## Ba2Sb2Te5 (P212121)
HSEsol results
formation energy from the elements: -0.92 eV per atom

## NbP (P63/mmc)
r²SCAN+rVV10 results
formation energy from the elements: -0.75 eV per atom

## (NO₂)₂Zr₄(NO₃)(PO₄)₂(OH)F₁₀ (P1)
DFT-r2SCAN results
formation energy from the elements: -2.38 eV per atom

## Sc24Ru12Cd5Zn7 (P4mm)
r²SCAN+rVV10 results
formation energy from the elements: -0.52 eV per atom

## copper scandium oxide CuSc₃O₅ (P6₃/mmc)
DFT-r2SCAN results
formation energy from the elements: -2.96 eV per atom

## ferrous chromite (I4₁/amd)
r²SCAN+U results
formation energy from the elements: -2.17 eV per atom
expt.: FeCr2O4 (chromite, Fd-3m): formation enthalpy -1458.6 kJ/mol (298 K)

## AlWO2Cl4 (Cmcm)
r²SCAN+U+rVV10 results
formation energy from the elements: -1.69 eV per atom

## tin arsenide Sn₃As₄ (P-3m1)
r²SCAN+rVV10 results
formation energy from the elements: 0.00 eV per atom

## Zr-Co compound ZrCo₅ (F-43m)
DFT-PBEsol results
formation energy from the elements: -0.15 eV per atom

## Cu₃CdSbS₅ (C222)
r²SCAN+rVV10 results
formation energy from the elements: -0.38 eV per atom

## ZnRu2O5 (Pmn21)
DFT-r2SCAN results
formation energy from the elements: -1.29 eV per atom

## TeSeO (R-3m)
r²SCAN+rVV10 results
formation energy from the elements: -0.31 eV per atom